Simulation summary

## HfTi₂BaO₆ (P4/mmm)
PBEsol results
heat of formation: -2.86 eV per atom

## BiPd₆Ca (Amm2)
HSE06 results
remark: doubtful: it includes the strain energy of another functional's geometry
heat of formation: -0.56 eV per atom

## ZrNbMo2S8 (P-6m2)
r²SCAN+D3(BJ) results
heat of formation: -1.19 eV per atom

## NbAl3 (Pm-3m)
PET-OMAD-S (machine-learned potential) results
heat of formation: -0.25 eV per atom
experiment: NbAl3 (I4/mmm): formation enthalpy = -28.4 kcal/mol (298 K)

## LiCuSO4 (I-4)
PBEsol+D3(BJ) results
heat of formation: -1.44 eV per atom

## Pt₂TiSnSe₈ (P2/m)
PBEsol results
remark: doubtful: it includes the strain energy of another functional's geometry
heat of formation: -0.49 eV per atom

## Cu₃Mo₄O₁₂ (Im3̄)
r2SCAN results
heat of formation: -1.75 eV per atom

## Bi₂SnZn (Pmmn)
MACE-MPA-0 (machine-learned potential) results
heat of formation: 0.10 eV per atom

## TiAu₂F₆ (P3̄1m)
LDA results
heat of formation: -2.23 eV per atom

## HfZrSeS5 (Pm)
HSE06+D3(BJ) results
remark: doubtful: it includes the strain energy of another functional's geometry
heat of formation: -1.48 eV per atom

## Sn₄NiPd₂ (R3̄m)
HSE06 results
remark: doubtful: it includes the strain energy of another functional's geometry
heat of formation: -0.42 eV per atom

## Sr2Ir2Al7Cd (P2/m)
PET-MAD-S 1.6 (machine-learned potential) results
heat of formation: -0.53 eV per atom

## CdZnRu₂Cr (Pmmn)
r2SCAN results
remark: doubtful: it includes the strain energy of another functional's geometry
heat of formation: 0.14 eV per atom

## AgSi₂Bi₂As (Cc)
PET-OMat-S (machine-learned potential) results
heat of formation: 0.28 eV per atom

## ZnNiAs (Pmn2₁)
AM05 results
remark: doubtful: it includes the strain energy of another functional's geometry
heat of formation: -0.13 eV per atom

## PtRu₄V₅ (P4/mmm)
PET-OMat-S (machine-learned potential) results
heat of formation: -0.21 eV per atom

## GaCuSTe (Cc)
r2SCAN results
heat of formation: -0.50 eV per atom

## V3FeN (Cmcm)
MACE-MPA-0 (machine-learned potential) results
heat of formation: -0.57 eV per atom

## Ag3Ge (Pm-3m)
r²SCAN+rVV10 results
remark: doubtful: it includes the strain energy of another functional's geometry
heat of formation: 0.14 eV per atom

## half-Heusler SnPtMg
r²SCAN+rVV10 results
heat of formation: -0.74 eV per atom

## C24F16N2 (P21/c)
LDA results
remark: doubtful: it includes the strain energy of another functional's geometry
heat of formation: -0.69 eV per atom

## AlIr₄Nb₂Ti (R3̄m)
WC results
remark: doubtful: it includes the strain energy of another functional's geometry
heat of formation: -0.57 eV per atom

## CoNi3Cu4 (Cmm2)
LDA results
remark: doubtful: it includes the strain energy of another functional's geometry
heat of formation: 0.10 eV per atom

## ordered In₀.₅Ga₀.₅As (Pmm2)
r2SCAN results
heat of formation: 0.05 eV per atom

## InNi₂Co (P4/mmm)
PBEsol results
heat of formation: 0.06 eV per atom

## IrGa₆TeSe (P6̄2c)
r2SCAN results
heat of formation: -0.13 eV per atom

## AlBiO₃ (R3̄c)
RPA@r²SCAN results
heat of formation: -2.30 eV per atom

## In₂Ag₂Cu₄Pd (C2/m)
LDA results
remark: doubtful: it includes the strain energy of another functional's geometry
heat of formation: -0.04 eV per atom

## Ga₃Co₄Ta (I4/mmm)
mBEEF results
remark: doubtful: it includes the strain energy of another functional's geometry
heat of formation: -0.41 eV per atom

## Al₃InN₃Sb (P3m1)
HSE06 results
remark: doubtful: it includes the strain energy of another functional's geometry
heat of formation: -0.98 eV per atom

## Ni₂Fe₃ (P4/mmm)
LDA results
remark: doubtful: it includes the strain energy of another functional's geometry
heat of formation: 0.00 eV per atom

## LaKF4 (P4/mmm)
PET-MAD-S 1.6 (machine-learned potential) results
heat of formation: -4.04 eV per atom